{"formula": "indium gallium oxide (amorphous, 1 In per 5 Ga)", "case": "O atom (bonded to 3 Ga at 1.89 to 1.90 Å), quenched structure 4, no defects", "xc": "DFT-r2SCAN", "remark": "such values missed their lab check; a learned potential made the glass", "¹⁷O quadrupolar coupling constant C_Q [MHz]": 4.71, "quadrupolar asymmetry parameter η_Q": 0.39}
{"formula": "indium gallium oxide (amorphous, 3 In per 1 Ga)", "case": "O atom (neighbours Ga at 1.86 Å (which has 5 O), In at 2.19 Å (6 O), In at 2.23 Å (4 O), In at 2.24 Å (6 O); 3.26 Å from the defect) at an O vacancy holding one H (charge -1; as H on metal; the missing O was bonded to 4 In; nearest metals In at 2.0 Å, In at 2.3 Å, In at 2.3 Å, In at 2.3 Å and In at 3.6 Å)", "xc": "DFT-r2SCAN", "remark": "such values missed their lab check; a learned potential made the glass; it may ionize in a larger cell; metals trap two of the electrons, and in HSE06 such forms are almost never as stable as charge +1; the sign means little, as η is near 1", "¹⁷O quadrupolar coupling constant C_Q [MHz]": -2.58, "quadrupolar asymmetry parameter η_Q": 0.95}